In6SnZn [#12]; DFT (r2SCAN); ρ × λ (worst axis) 9.63 ×10⁻¹⁶ Ω m²
Au9InBi2 [P-1]; DFT (r2SCAN); ρ × λ (worst axis) 20.2 ×10⁻¹⁶ Ω m²
IrPdSn4 [#123]; DFT (r2SCAN); ρ × λ (worst axis) 19.8 ×10⁻¹⁶ Ω m²
C2NSe3Y6 [#12]; DFT (r2SCAN); ρ × λ (worst axis) 38.4 ×10⁻¹⁶ Ω m²
CoLa2NiSn4 [#38]; DFT (r2SCAN); ρ × λ (worst axis) 71.1 ×10⁻¹⁶ Ω m²
Sr2Au3Al4Sb [P-4m2]; DFT (r2SCAN); ρ × λ (worst axis) 46.1 ×10⁻¹⁶ Ω m²
Y3Rh4Si4 [Immm]; DFT (r2SCAN); ρ × λ (worst axis) 37.5 ×10⁻¹⁶ Ω m²
Au6HfIn [#12]; DFT (r2SCAN); ρ × λ (worst axis) 37.9 ×10⁻¹⁶ Ω m²
ordered Sr0.5Ca1.5Ga [#26]; DFT (r2SCAN); ρ × λ (worst axis) 76.7 ×10⁻¹⁶ Ω m²
Ca3Sn2Zn4 [#12]; DFT (r2SCAN); ρ × λ (worst axis) 45.8 ×10⁻¹⁶ Ω m²
Co2CrNZn [#123]; DFT (r2SCAN); ρ × λ (worst axis) 33.7 ×10⁻¹⁶ Ω m²; spin polarisation of the current 16 %
Nb8RhTa2 [#12]; DFT (r2SCAN); ρ × λ (worst axis) 10.6 ×10⁻¹⁶ Ω m²
O4RhTa [#65]; DFT (r2SCAN); ρ × λ (worst axis) 750 ×10⁻¹⁶ Ω m²
Ni2YZn10 [#63]; DFT (r2SCAN); ρ × λ (worst axis) 17.0 ×10⁻¹⁶ Ω m²
Y5In2Te2 [Cmce]; r2SCAN+rVV10; ρ × λ (worst axis) 73.2 ×10⁻¹⁶ Ω m²; spin polarisation of the current 99 %
Cu2YZn4 [#139]; DFT (r2SCAN); ρ × λ (worst axis) 14.4 ×10⁻¹⁶ Ω m²